Task: estimate the ωB97M-V/SMD//B3LYP-D4 result for the first transition state in the aqueous cleavage of the Ge-H bond of GeH2(SiH3)-H (a cluster model of SiGe) by NH2O⁻ (3 further explicit waters, etchant at 1 mol/L, associative path; at this point: Ge-O forms).
Answer: Ge-H Wiberg bond order (bond to the leaving group) 0.85, intrinsic atomic orbital charge on the central Ge 0.27 e, intrinsic atomic orbital charge on the leaving H -0.19 e and Ge-O Wiberg bond order (forming bond) 0.14